Calculated properties

According to HSE06, an O atom (bonded to 1 H at 0.98 Å and 2 Al at 1.77 to 1.81 Å; bonded to the added H; 4.9 Å into the amorphous Al2O3 from the interface at the Ga face (0001) of Al0.25Ga0.75N) at interstitial H (charge +1; 4.9 Å into the amorphous Al2O3 from the interface at the N face (000-1) of Al0.25Ga0.75N) in a stack of Al₂O₃/Al₀.₂₅Ga₀.₇₅N(0001) stack (remark: one small model of the interface; the glass has partly ordered) has a q_IAO(O) in the ground state of -0.79 e. At the r2SCAN+rVV10 level, Mg-Si co-doped h-BN-like AlN (8.33% Mg, 8.33% Si of cation sites), constrained to be planar (clamped to the wurtzite phase's (0001) plane at 0% biaxial strain, one quasi-random Al40Mg4Si4N48 cell) shows an effective coordination number of N of 3.5 and a mean N bond length of 1.821 angstrom. At the PBEsol level, the band of the N-C stretch of CH2 bonded to C and N (mixed with the N-C stretch of CH3 bonded to N; the higher in wavenumber of 2 such; 2 modes per cell) at the reacting site after the step O-H* + Hf(NEtMe)4 → O-Hf(NEtMe)3* + HNEtMe on Si(100)-(2×1) surface made up of H–Si–Si–OH dimers with all OH groups on one side of the row (1.2 nm² cell) (remark: the product may have lower forms) shows an intensity-weighted band center in the harmonic approximation of 1163 cm^-1. According to HISS, interstitial C near the interface of Si4O5N2 on Si(001) (0.7 Å into the Si from interface 2, bonded to 1 H + 3 Si at charge +2, bonded to 3 Si at charge -2) (remark: one site in one model; the defect moves or rebonds away from this site; the same calculation in HSE06 missed its lab check) has an effective U for charge state +1 of 0.06 eV. At the r2SCAN level, diffusion of the Al vacancy along the coincidence interface of Al-terminated θ-CuAl2(001) with Ta-terminated WC-type TaN(0001) (matched at 3:15 surface cells, rotated by 15°, TaN strained by 0.1% and -3.7%) (remark: this method missed its lab check; an idealized interface) shows a migration energy along [010] of 1.07 eV, a migration energy along [1̄00] of 1.07 eV, a migration barrier along the easiest direction, referenced to bulk of 0.52 eV and a migration barrier in the easiest direction minus the bulk's, plus the segregation energy of -0.44 eV. At the PBEsol level, the band of the wag of NH2 bonded to Hf and Si (one mode per cell) at the reacting site before the step N-Hf(NH2)(NEtMe)2* + NH3 → N-Hf(NH2)2(NEtMe)* + HNEtMe (earlier: Hf(NEtMe)4 binds at N-H and loses NEtMe as HNEtMe, then NH3 replaces the grafted group's NEtMe with NH2, releasing HNEtMe) on β-Si3N4(0001) with 6.0 NH2 and 6.0 NH per nm² (1.5 nm² cell) (remark: such values missed their lab check in r2SCAN+rVV10) shows a harmonic vibrational frequency of 788 cm^-1. At the rev-vdW-DF2 level, an ordered monolayer of the amine C8H19N (R-NH2 → RNH2*, R = octyl) on clean monoclinic ZrO₂(001) (2.48 molecules per nm², 2 per cell) (remark: includes a rearrangement of the surface) shows a no. of gauche bonds in tails of 0 per cell, a mean number of surface anchoring bonds of 1 per molecule and an average N–Zr bond length (molecule–surface) of 2.37 angstrom. According to B3LYP-D4/C-PCM, the first transition state in the aqueous cleavage of the Si-N bond of Si(SiH3)(NH2)2-NHSiH3 (a cluster model of silicon-rich nitride) by HF with H3O⁺ (3 further explicit waters, etchant at 1 mol/L, its parts already together, associative path; at this point: Si-O forms) has a distance between the central Si and the leaving N of 1.697 angstrom, a magnitude of the imaginary vibrational frequency of 54 cm^-1, an interatomic distance r(Si-O) for the developing bond of 2.476 angstrom and a forming bond–leaving group bond angle of 84 °.